First-principles data

According to r2SCAN+D3(BJ), a neutral Zn antisite on the La site (ZnLa) in La-Ag-Zn compound LaAg$_{2}$Zn in R$\bar{3}$m (relative to the pure elements, supercell of 32 atoms) has a defect formation enthalpy ΔH$_{f}$ of 1.98 eV.
According to rVV10, a neutral vacancy on the S sublattice (VS) (site 2 of 5) in Hf$_{2}$Ti$_{2}$S$_{5}$Se$_{3}$ in Pm (relative to the pure elements, supercell of 24 atoms) (remark: doubtful: the cell, or its vacuum, may be too small for this result) has a defect formation enthalpy ΔH$_{f}$ of 3.19 eV.
According to LDA, a neutral vacancy on the Te sublattice (VTe) (next to 3 Ge) in hexagonal Ge$_{2}$Bi$_{2}$Te$_{5}$ (relative to the pure elements, supercell of 36 atoms) (remark: doubtful: it includes the strain energy of another functional's geometry) has a defect formation enthalpy ΔH$_{f}$ of 2.02 eV.
At the PBEsol level, a neutral Au antisite on the Cs site (AuCs) (site 1 of 3) in Cs$_{3}$RbAu$_{2}$P$_{2}$ (cesium rubidium gold phosphide) in Pm (relative to the pure elements, supercell of 32 atoms) shows a defect formation enthalpy ΔH$_{f}$ of 0.60 eV.
At the PBEsol level, a neutral Ga antisite on the Mn site (GaMn) in Mn-Fe-Ga compound MnFeGa$_{2}$ in P4/mmm (relative to the pure elements, supercell of 32 atoms) shows a defect formation enthalpy ΔH$_{f}$ of 0.92 eV.
At the PBEsol level, the neutral K self-interstitial ($\mathrm{K_{i}}$) in K$_{2}$CdSnS$_{4}$ (potassium cadmium tin sulfide) in C2 (relative to the pure elements, supercell of 32 atoms) shows a defect formation enthalpy ΔH$_{f}$ of 0.05 eV.
According to HSE06, a neutral vacancy on the O sublattice (VO) (next to 1 Al, 1 Ga and 2 Mg) in Mg$_{2}$Ga$_{3}$AlO$_{8}$ (magnesium gallium aluminum oxide) in C2/m (relative to the pure elements, supercell of 28 atoms) (remark: doubtful: it includes the strain energy of another functional's geometry) has a defect formation enthalpy ΔH$_{f}$ of 5.35 eV.
According to PBEsol, a neutral vacancy on the Pd sublattice (VPd) (10-fold site) in TiPd$_{5}$Sb (titanium palladium antimonide) in P4/mmm (relative to the pure elements, supercell of 28 atoms) has a defect formation enthalpy ΔH$_{f}$ of 1.61 eV.